Calculated properties

DFT (r2SCAN) gives L10 MgIn (face: (1 0 1)) a minimum surface energy among terminations of the (101) plane of 0.51 J m⁻² and a work function Φ of the (101) surface (lowest-energy termination) of 3.83 eV.